Calculated properties

Crystal & Space group & Functional & Result \\
\hline
C$_{9}$H$_{11}$AlO$_{2}$S & P$\bar{1}$, #2 & r2SCAN+rVV10 shifted to the HSE06 gap & real part of the refractive index at 589 nm with the electric field 36° off the b axis 1.64; n (λ = 589 nm, E at 43° to c) 1.73; refractive index at 589 nm for light polarized at 37° to a 1.86 \\
Li1 O7 P2 W1 & P2$_{1}$, #4 & r2SCAN+U shifted to the HSE06 gap & static refractive index n(0) 1.69; optical dielectric constant 2.86; refractive index at 589 nm 1.71; optical birefringence (λ → ∞) 0.021; birefringence value (Δn) at λ = 589 nm 0.023; Abbe value 52 \\
HfTi3As4 & P3m1 & DFT (r2SCAN) & plasma energy ħω_p 2.48 eV; v$_{F}$,rms 3.08 ×10⁵ m/s; ρ$_{0λ}$ product 26.5 ×10⁻¹⁶ Ω m²; minimum unscreened plasma frequency 1.90 eV; Drude plasma energy (maximum over directions) 2.72 eV; resistivity–mean free path product along the best axis 23.1 ×10⁻¹⁶ Ω m² \\
Cl6 Pb4 Se1 & Cm, #8 & r2SCAN+rVV10 & per-atom electron population of the occupied Pb(6s) states 2.0; centre of gravity of the occupied Pb 6s states with respect to the top of the valence band -6.68 eV; per-atom electron population of the occupied Pb(6p) states 1.3; per-atom electron population of the occupied Se(4p) states 4.6; centre of gravity of the occupied Se 4p states with respect to the top of the valence band -0.90 eV; per-atom electron population of the occupied Cl(3p) states 5.5 \\